Computed values

zinc blende AlN doped with 16.7% B on the cation sites (cell and ions relaxed to zero stress, single Al40B8N48 SQS cell) was studied in HSE06 on r2SCAN+rVV10 geometries (remark: not checked against measurements), where its relative energy with respect to the wurtzite phase equals 73.7 meV per formula unit. Within PBEsol, rs-GaN with 25 cation% Yb (cell and ions relaxed to zero stress, single Ga36Yb12N48 SQS cell) (remark: the same calculation in r2SCAN+rVV10 missed its lab check) is found to have a relative energy with respect to the wurtzite phase of 488.2 meV per formula unit. Within PBEsol, zinc blende GaN doped with 45.8% Sc on the cation sites (cell and ions relaxed to zero stress, single Ga26Sc22N48 SQS cell) (remark: not checked against measurements) is found to have a relative energy with respect to the wurtzite phase of 77.4 meV per formula unit. Within HSE06 on r2SCAN+rVV10 geometries, zinc blende AlN doped with 83.3% Ga on the cation sites (cell and ions relaxed to zero stress, single Ga40Al8N48 SQS cell) (remark: not checked against measurements) is found to have a relative energy with respect to the wurtzite phase of 21.4 meV per formula unit.